Computed values

We ran transition-state theory on optB88-vdW//r2SCAN+rVV10 (no better than guessing on published processes) on the initial uptake of (1-ethyl-1,4-cyclohexadiene)(ethylbenzene)ruthenium after the inhibitor bis(dimethylamino)dimethylsilane (100 Pa; a layer with a one-molecule gap in each cell wherever it stays, which leaves SiOCH with none) on bare Ru(0001) versus methylated amorphous SiO₂ (a model of SiOCH), with 2.8 Si-CH₃ and 1.4 OH per nm² (precursor pressure of 10 Pa) (remark: r2SCAN+rVV10 missed its lab check on sticking probabilities; first steps on ideal surfaces, not a film's selectivity; one patch of a glass that a learned potential made; the limits are for a further step that takes 1 s or no time; the slab may have a lower form; this approach missed its lab check on selectivity; uptake on Ru(0001) is rough; uptake on SiOCH may be too low) and found that its lower bound on log10 of the ratio of uptake rates, Ru(0001) to SiOCH, at 150 °C is 8.7, its lower bound on log10 of the ratio of uptake rates, Ru(0001) to SiOCH, at 250 °C is 5.9, its lower bound on log10 of the ratio of uptake rates, Ru(0001) to SiOCH, at 350 °C is 3.0, its upper limit of log10 of the uptake rate on Ru(0001) over that on SiOCH at 150 °C is 10.6, its upper limit of log10 of the uptake rate on Ru(0001) over that on SiOCH at 250 °C is 12.4 and its upper limit of log10 of the uptake rate on Ru(0001) over that on SiOCH at 350 °C is 12.6.